Simulation summary

In5P4Sb (space group Imm2), -1.2% biaxial strain in the (100) plane | r2SCAN meta-GGA | energy relative to the unstrained cell 3.052 meV/atom | mean in-plane stress, positive in tension -1.502 GPa
orthorhombic Li2O (lithium oxide) (space group Pnma, No. 62), +1.6% uniaxial strain along [100], other dimensions held | PET-OMAD-S (machine-learned potential) | energy relative to the unstrained cell 1.108 meV/atom | uniaxial stress, positive in tension 2.890 GPa
zinc-blende cadmium selenide, +2.4% biaxial strain in the (110) plane, other dimensions held | r2SCAN meta-GGA | energy relative to the unstrained cell 10.52 meV/atom | mean in-plane stress, positive in tension 2.546 GPa
rhombohedral LiIrSe2 (space group R-3m, No. 166), +3% biaxial strain in the (11-20) plane, other dimensions held | PET-OMAD-S (machine-learned potential) | energy relative to the unstrained cell 11.42 meV/atom | mean in-plane stress, positive in tension 3.301 GPa
rhombohedral Ga3B2P3Sb2 (space group R3m, No. 160), -0.5% biaxial strain in the (0001) plane | PET-OMAD-S (machine-learned potential) | energy relative to the unstrained cell 0.520 meV/atom | mean in-plane stress, positive in tension -0.855 GPa
cubic SrPdF6 (space group Fm-3m, No. 225), +1% biaxial strain in the (001) plane | r2SCAN meta-GGA | energy relative to the unstrained cell 1.685 meV/atom | mean in-plane stress, positive in tension 1.306 GPa
orthorhombic ordered Mg0.2Cd0.8S0.4Se0.6 (space group Imm2, No. 44), -3% biaxial strain in the (001) plane | PET-OMat-S (machine-learned potential) | energy relative to the unstrained cell 7.513 meV/atom | mean in-plane stress, positive in tension -1.469 GPa
Sc3BiSeTe5 (space group Cm), +2% biaxial strain in the (100) plane | vdW-DF2 | energy relative to the unstrained cell 5.557 meV/atom | mean in-plane stress, positive in tension 1.319 GPa
GeSi5 (space group Imm2), -1.5% uniaxial strain along [010] | DFT (PBEsol) | energy relative to the unstrained cell 2.276 meV/atom | uniaxial stress, positive in tension -2.381 GPa
CdHgZn2Se4 (space group Cm), +2% uniaxial strain along [100] | r2SCAN meta-GGA | energy relative to the unstrained cell 1.827 meV/atom | uniaxial stress, positive in tension 1.140 GPa
monoclinic CaClI (space group C2/m, No. 12), +1.5% uniaxial strain along [001] | rVV10 | energy relative to the unstrained cell 0.727 meV/atom | uniaxial stress, positive in tension 0.457 GPa
BaSrAl2Ga2O8 (space group P-3), +1% biaxial strain in the (0001) plane | WC | energy relative to the unstrained cell 1.881 meV/atom | mean in-plane stress, positive in tension 2.100 GPa
orthorhombic TaW3 (space group Immm, No. 71), +1% biaxial strain in the (001) plane | PET-OMAD-S (machine-learned potential) | energy relative to the unstrained cell 3.864 meV/atom | mean in-plane stress, positive in tension 3.807 GPa
4H-zinc sulfide (space group P63mc, No. 186), +2.25% shear strain between [1-100] and [11-20] | vdW-DF3-opt1 | energy relative to the unstrained cell 1.038 meV/atom | shear stress 0.738 GPa
monoclinic ordered GeS0.5Se1.5 (space group Cm, No. 8), -1.2% biaxial strain in the (001) plane | rVV10 | energy relative to the unstrained cell 1.578 meV/atom | mean in-plane stress, positive in tension -0.754 GPa
cubic TiMnCoSn (space group F-43m, No. 216), -1.5% biaxial strain in the (001) plane | PET-OMat-S (machine-learned potential) | energy relative to the unstrained cell 6.553 meV/atom | mean in-plane stress, positive in tension -5.035 GPa
LiNbO3-type magnesium titanate, +2% uniaxial strain along [11-20], other dimensions held | PET-OMat-S (machine-learned potential) | energy relative to the unstrained cell 3.721 meV/atom | uniaxial stress, positive in tension 5.558 GPa
β-gallium oxide, +2.4% biaxial strain in the (100) plane, other dimensions held | GFN1-xTB (tight binding) | energy relative to the unstrained cell 9.390 meV/atom | mean in-plane stress, positive in tension 5.141 GPa
SnHfSiGeO7 (space group P1), -3.6% uniaxial strain along [001], other dimensions held | r2SCAN meta-GGA | energy relative to the unstrained cell 8.375 meV/atom | uniaxial stress, positive in tension -5.732 GPa
tetragonal CuAl3P2Se2 (space group P-4m2, No. 115), +1% biaxial strain in the (001) plane | DFT (PBEsol) | energy relative to the unstrained cell 1.331 meV/atom | mean in-plane stress, positive in tension 1.014 GPa
orthorhombic Mg2GeO4 (magnesium orthogermanate) (space group Imma, No. 74), -1% uniaxial strain along [001] | DFT (PBEsol) | energy relative to the unstrained cell 0.581 meV/atom | uniaxial stress, positive in tension -1.806 GPa
monoclinic ZrMo2O8 (zirconium molybdate) (space group C2/m, No. 12), +2.25% shear strain between [100] and [010] | PET-OMat-S+D3(BJ) (machine-learned potential) | energy relative to the unstrained cell 1.041 meV/atom | shear stress 0.921 GPa
InSiS3 (space group P-31m), +1% biaxial strain in the (0001) plane, other dimensions held | vdW-DF3-opt2 | energy relative to the unstrained cell 1.841 meV/atom | mean in-plane stress, positive in tension 1.481 GPa
trigonal ScIn2N3 (space group P-3m1, No. 164), -1.5% biaxial strain in the (0001) plane | PET-OMat-S+D3(BJ) (machine-learned potential) | energy relative to the unstrained cell 7.080 meV/atom | mean in-plane stress, positive in tension -6.341 GPa
γ-Si3N4 (space group Fd-3m), +3% biaxial strain in the (111) plane | non-SCC DFTB (tight binding) | energy relative to the unstrained cell 20.91 meV/atom | mean in-plane stress, positive in tension 11.48 GPa
wurtzite gallium arsenide (space group P63mc, No. 186), +1.5% biaxial strain in the (11-20) plane | GFN1-xTB (tight binding) | energy relative to the unstrained cell 3.786 meV/atom | mean in-plane stress, positive in tension 1.659 GPa
monoclinic Be2ZnSe3 (space group Cc, No. 9), +3.6% biaxial strain in the (001) plane, other dimensions held | DFT (PBEsol) | energy relative to the unstrained cell 25.72 meV/atom | mean in-plane stress, positive in tension 5.697 GPa
tetragonal LaNbO4 (lanthanum niobate) (space group I41/a, No. 88), +1.6% biaxial strain in the (001) plane | optB86b-vdW | energy relative to the unstrained cell 5.005 meV/atom | mean in-plane stress, positive in tension 3.705 GPa
Ga3AlAs2Sb2 (space group P3m1), -3% biaxial strain in the (11-20) plane, other dimensions held | PET-MAD-S 1.6 (machine-learned potential) | energy relative to the unstrained cell 22.37 meV/atom | mean in-plane stress, positive in tension -4.934 GPa
monoclinic Rb2KTlI4 (space group P2/m, No. 10), -1.2% uniaxial strain along [100] | DFT (PBEsol) | energy relative to the unstrained cell 0.197 meV/atom | uniaxial stress, positive in tension -0.116 GPa
tetragonal ordered Ba0.5Sr0.5CuSF (space group P4mm, No. 99), +2.4% shear strain between [110] and [001] | PET-MAD-S 1.6 (machine-learned potential) | energy relative to the unstrained cell 1.131 meV/atom | shear stress 0.877 GPa
scheelite-type lutetium orthovanadate (space group I41/a, No. 88), -1.2% biaxial strain in the (110) plane | SevenNet-0 (machine-learned potential) | energy relative to the unstrained cell 2.061 meV/atom | mean in-plane stress, positive in tension -2.350 GPa